{"compound": "Zr2Pt9In", "space_group": "P4/mmm", "method": "DFT-r2SCAN", "elastic modulus c11 [GPa]": 321, "elastic modulus c12 [GPa]": 187, "elastic modulus c13 [GPa]": 186, "elastic modulus c33 [GPa]": 315, "elastic modulus c44 [GPa]": 111, "elastic modulus c66 [GPa]": 118}
{"compound": "Cr2TiS4", "space_group": "C2/m", "method": "DFT-r2SCAN", "elastic modulus c44 [GPa]": 57.0, "elastic modulus c55 [GPa]": 57.1, "elastic modulus c66 [GPa]": 52.7, "elastic modulus c15 [GPa]": -5.0, "elastic modulus c25 [GPa]": 1.8, "elastic modulus c35 [GPa]": 13.9}
{"compound": "Ba5LaSe6", "space_group": "C2/m", "method": "r2SCAN+rVV10", "elastic modulus c44 [GPa]": 37.0, "elastic modulus c55 [GPa]": 36.9, "elastic modulus c66 [GPa]": 26.9, "elastic modulus c15 [GPa]": -13.8, "elastic modulus c25 [GPa]": 14.5, "elastic modulus c35 [GPa]": 0.2}
{"compound": "DyAuAl", "space_group": "Pnma", "method": "DFT-r2SCAN", "elastic modulus c11 [GPa]": 169, "elastic modulus c12 [GPa]": 62.7, "elastic modulus c13 [GPa]": 68.3, "elastic modulus c22 [GPa]": 175, "elastic modulus c23 [GPa]": 85.7, "elastic modulus c33 [GPa]": 159}
{"compound": "Pd2B", "space_group": "Pnnm", "method": "DFT-r2SCAN", "elastic modulus c11 [GPa]": 228, "elastic modulus c12 [GPa]": 189, "elastic modulus c13 [GPa]": 143, "elastic modulus c22 [GPa]": 237, "elastic modulus c23 [GPa]": 144, "elastic modulus c33 [GPa]": 263}
{"compound": "Cs5SiAs3", "space_group": "Pnma", "method": "r2SCAN+rVV10", "elastic modulus c44 [GPa]": 7.7, "elastic modulus c55 [GPa]": 6.2, "elastic modulus c66 [GPa]": 9.1}
{"compound": "Ba2Si", "space_group": "Pnma", "method": "DFT-r2SCAN", "elastic modulus c44 [GPa]": 10.3, "elastic modulus c55 [GPa]": 14.1, "elastic modulus c66 [GPa]": 18.4}
{"compound": "SrCuScSe3", "space_group": "P21/m", "method": "DFT-r2SCAN", "elastic modulus c46 [GPa]": -0.5}